According to SCAN, CoCu (Pm$\bar{3}$m) (remark: doubtful: it includes the strain energy of another functional's geometry) has a formation energy of 0.30 eV/atom.